According to r2SCAN meta-GGA, the (001) surface of Cu2RhIrRe2S8 (P-1) has a surface energy of 0.36 J/m2.
At the r2SCAN+D4 level, TeS2 (40-1) (No. 5) shows a surface energy of 0.19 J/m2.
According to r2SCAN meta-GGA, WTaFeMnSr2Ba2O12 (100) (No. 81) has a surface energy of 1.11 J/m2.
At the r2SCAN meta-GGA level, the (01-18) surface of NiTh5N4 (R3m) (no spin) shows a surface energy of 1.06 J/m2.